Calculated properties

When Ta segregated at the Σ5 (310)[001] symmetric tilt grain boundary in fcc Ir (1 solute atom per 0.94 nm²) is calculated with r2SCAN (remark: not checked against measurements), the free surface segregation energy E_seg (bulk Ir substitutional reference, most stable site on either fracture surface, exothermic negative) is -0.32 eV.